Simulation summary

When gaseous Sn(hmds)(OH)⁺ (doublet, cation of: (bis(trimethylsilyl)amido)(hydroxo)tin) is calculated with ωB97X-D3(BJ), the r(Sn-N) is 2.195 Å, the r(Sn-O) is 1.959 Å and the bond angle ∠(N–Sn–O) is 84 deg.